Computed values

[r2SCAN] Au2 Si2 Y1 (I4/mmm, #139): average interband ε₂ between 800 and 2500 nm = 24
[r2SCAN] Lu1 O4 Pu2 (Fd-3m, #227): computed band gap including spin-orbit coupling = 0.00 eV